Computed values

At the DFT (r2SCAN) level, Rh<sub>2</sub>PdTe<sub>6</sub> (C2/m, No. 12) shows a shear modulus μ of 21 GPa and a tensile modulus of 54 GPa.
According to r²SCAN+rVV10, HgAcCsTe<sub>3</sub> (Cmcm, No. 63) has an E<sub>form</sub> of -1.27 eV per atom.
According to r²SCAN+rVV10, Ga<sub>14</sub>Li<sub>3</sub> (R3m, No. 160) has a net spin moment of 0.00 Bohr magnetons per atom.
At the DFT (r2SCAN) level, the (01-12) surface of Ti2V4O9 (P-3c1) shows an E<sub>vac</sub> − E<sub>VBM</sub> of 3.90 eV.
At the DFT (PBEsol) level, Hf<sub>3</sub>Ge (P4<sub>2</sub>/n, No. 86) shows a net spin moment of 0.00 Bohr magnetons per atom.
At the r²SCAN+rVV10 level, GaMn<sub>2</sub>C MAX phase shows a cell volume per atom of 11.2 Å3/atom.
According to DFT (r2SCAN), Zr<sub>8</sub>N<sub>5</sub>(110) surface (C2/m, No. 12) has a work function φ of 2.98 eV.
At the DFT (r2SCAN) level, the (100) surface of BiSc6Se3 (P21/m) (remark: on (100), next to Sc) shows an E<sub>FS</sub>(H<sub>2</sub> dissociation, adjacent fragments, r²SCAN) of -2.20 eV.
At the DFT (r2SCAN) level, Pd<sub>2</sub>CaAs (Pnma, No. 62) shows a Wulff shape elongation of 1.14, a Wulff shape flatness of 1.13, a fraction of the Wulff shape covered by the predominant {hkl} family of 30 %, a Wulff-averaged surface energy of 0.919 J/m2, a formation energy of a 5 nm nanoparticle of -0.731 eV per atom and a sphericity of the Wulff shape of 0.95.
According to r²SCAN+rVV10, Hf<sub>4</sub>ON(111) surface (P2/m, No. 10) has a work function φ of 3.97 eV.
According to DFT (r2SCAN), CoSc<sub>5</sub> (Cmcm, No. 63) has a maximum magnetic moment on an individual atom of 1.14 μB, a volume magnetization μ<sub>0M</sub> of 0.18 T, an absolute value of the spin polarization at E<sub>F</sub> of 53 % and a min(E<sub>non</sub>-FM) − E<sub>FM</sub> of 7 meV per magnetic atom.
According to r²SCANh, calcite-type InBO<sub>3</sub> (R-3c, No. 167) has a calculated direct gap E<sub>g</sub>^dir of 5.06 eV, a ρ<sub>calc</sub> of 5.54 g/cm³ and a formation energy with respect to competing phases of -96 meV/atom.